Calculated properties

Calculations on orthorhombic PtSiS (space group Pca2_1) (at 15 GPa) with SevenNet-0+D3(BJ) (machine-learned potential) yield a volume of 14.9 Å³ per atom. With DFT-r2SCAN, we obtain for tetragonal IrPtSn4 (space group P4/mmm) (+0.8% biaxial strain in the (001) plane) a volume of 22.2 Å³ per atom.